First-principles data

Task: estimate the optB88-vdW result for a thin (11-20)-oriented layer of Zr2WVC4 (approximately 8 Å thick).
Answer: work function 3.88 eV

Q: What does PBEsol give for a (001) film of TiNiCu2 (about 10 Å thick ({001} on the underlying tetragonal axes), with Ag for the outermost Cu)?
A: The work function is 4.36 eV.